DFT results

We ran DD-PBE0 on HSE06 geometries on Si$_\text{Al}$–S$_\text{N}$ in w-AlN (charge +1, spin 1/2, about Cs symmetry, nucleus: Al with 4 N at 1.88 to 1.94 Å, 2.65 Å from the atom with the most spin, mean of 2 alike) and found that its e²qQ/h of ²⁷Al is 3.54 MHz and its net unpaired spin inside the atomic Voronoi polyhedron is 0.077 electrons. When v$_\text{Al}$–Hf$_\text{Al}$ in theta-Al$_2$O$_3$ (charge 0, spin 1, on the Al site with 4 O at a mean 1.77 Å and the Al site with 4 O at a mean 1.77 Å, about Cs symmetry, nucleus: Al with 4 O at 1.74 to 1.79 Å, 1.79 Å from the atom with the most spin, mean of 2 alike) is calculated with DD-PBE0 on HSE06 geometries (remark: the ground state is unsure), the e²qQ/h of ²⁷Al is -7.15 MHz and the net unpaired spin inside the atomic Voronoi polyhedron is -0.002 electrons.